compound & space group & functional & d(log moment)/d(log volume) & bulk modulus [GPa] \\
\hline
VAl12 & Im-3, no. 204 & r²SCAN & 1.29 & 89.5 \\
Y12Fe6Al & Im-3, no. 204 & r²SCAN & 0.83 & 53.8 \\
Ni6Pt & C2/m, no. 12 & r²SCAN & 0.76 & 214 \\
Ti2MnAl3 & P63/mmc & r²SCAN & 1.31 & 114 \\
La5AgAl2 & I4/mcm, no. 140 & r²SCAN & -1.89 & 37.1 \\
MnCoPt2 & P4/mmm, no. 123 & r²SCAN & 0.54 & 190 \\
ZnCr3(SO4)6 & R3, no. 146 & r²SCAN+U & 0.26 & 59.0 \\
Ti2Zn3 & P4/m, no. 83 & r²SCAN & 1.48 & 109 \\
Ta5CrFe4 & P4/mmm, no. 123 & r²SCAN & 2.76 & 214 \\
V3Ru4Ga & Pmmm, no. 47 & r²SCAN & 5.14 & 251 \\
ZrFe4B2 & P42/mnm, no. 136 & r²SCAN & 1.25 & 186 \\
Ti6FeSb2 & P-62m & r²SCAN & 4.00 & 121 \\